First-principles data

formula  symmetry  case  theory  remark  result
ordered TaSi$_{1.5}$Ge$_{2.5}$  R3m  -  DFT (r2SCAN)  -  density ρ 5.949 g/cm^3; mean NN distance 2.427 Å; lattice parameter a 3.888 Å; c-axis lattice parameter 51.76 Å; average Ta-site bond length (4 nearest neighbors) 2.542 Å
NaHg$_2$AlS$_4$  I$\bar{4}$2m  -  DFT-PBEsol  -  average volume per atom 23.8 Å³/atom
Al$_2$B$_3$P$_4$N  R3m  -  DFT (r2SCAN)  -  density ρ 2.686 g/cm^3; mean NN distance 1.964 Å; lattice parameter a 3.370 Å; c-axis lattice parameter 42.29 Å; average N-site bond length (4 nearest neighbors) 1.896 Å
TiSnPtS$_6$  R3  (0001) biaxial strain, ε = -2.4%  r2SCAN+D3(BJ)  without LO-TO splitting  top zone-centre optical mode 354 1/cm
GaB$_2$P$_3$  P3m1  16 GPa  DFT (r2SCAN)  without LO-TO splitting  top zone-centre optical mode 830 1/cm
TiGeTe  P4/nmm  -  MS-PBEl  -  average volume per atom 19.3 Å³/atom
zinc silicon diarsenide  Pna2$_1$  -  DFT (LDA)  -  average volume per atom 20.9 Å³/atom
Ti$_6$CO$_2$  P$\bar{3}$1m  -  PBEsol+U  -  DOS within ~0.2 eV of E$_F$ 0.758 states/eV per atom
RbBa$_2$SbO  P4/mmm  -  DFT-PBEsol  -  average volume per atom 30.9 Å³/atom
Ba$_2$HfTaO$_6$  P4/mmm  -  DFT-PBEsol  -  elastic constant C$_{33}$ 360.8 GPa; elastic constant C$_{44}$ 77.08 GPa; Voigt-Reuss-Hill Poisson ratio ν$_{VRH}$ 0.276; speed of sound (longitudinal, polycrystalline) 5.952 km s⁻¹; speed of sound (shear waves, polycrystal) 3.310 km s⁻¹; Debye temperature from elastic wave velocities 456.2 K
Be2Cl3I  Cm  -  DFT (LDA)  -  formation energy per atom -1.42 eV per atom
RbZnAuS2  Cmme  -  hybrid DFT (HSE06)  -  formation energy per atom -0.87 eV per atom
C40 moly disilicide  -  +2.4% biaxial strain in (10$\bar{1}$0), no Poisson relaxation  DFT (r2SCAN)  -  wavenumber of the lowest-lying optical phonon at the Brillouin zone centre (negative if imaginary) 194.4 1/cm
MgCu$_4$Sn  F$\bar{4}$3m  (001) biaxial strain, ε = -2%  PET-OMAD-S (machine-learned potential)  -  average volume per atom 13.8 Å³/atom
NbZrCu2  P4mm  -  MS-B86bl  -  DOS within ~0.2 eV of E$_F$ 0.443 states/eV per atom; average v$_F$ 4.550 10⁵ m/s
BaZn2AlGe  Fmm2  -  DFT (r2SCAN)  -  lattice parameter a 6.349 Å; b-axis length 6.351 Å; c-axis lattice parameter 10.91 Å; density ρ 5.553 g/cm^3; mean NN distance 2.793 Å; mean bond length at the Ge site for 5-fold coordination 2.660 Å
vanadium(IV) sulfide  R3m  -  rVV10  -  wavenumber of the lowest-lying optical phonon at the Brillouin zone centre (negative if imaginary) 197.1 1/cm
ordered PbS$_{0.25}$Se$_{0.5}$Te$_{0.25}$  P4/mmm  -  DFT (LDA)  without LO-TO splitting  top zone-centre optical mode 184 1/cm
Pd$_2$CuZn$_5$  I4/mmm  -  DFT-PBEsol  -  average volume per atom 13.4 Å³/atom
Ga$_6$N$_3$PAs$_2$  P31m  -  DFT-PBEsol  -  formation energy per atom -0.13 eV per atom
Mg2OS  Pmmn  -  DFT-PBEsol  -  average volume per atom 13.8 Å³/atom
CoNiSi$_2$  P4mm  -  DFT (r2SCAN)  -  density ρ 6.472 g/cm^3; mean NN distance 2.326 Å; lattice parameter a 3.078 Å; c-axis lattice parameter 4.707 Å; average Co-site bond length (10 nearest neighbors) 2.468 Å
In2AlPAs2  P3m1  -  PET-MAD-S 1.6 (machine-learned potential)  -  formation energy per atom -0.44 eV per atom
KSrAs  F$\bar{4}$3m  cell parameters taken from KSrP  hybrid DFT (HSE06)  -  calculated minimum vertical band gap 2.171 eV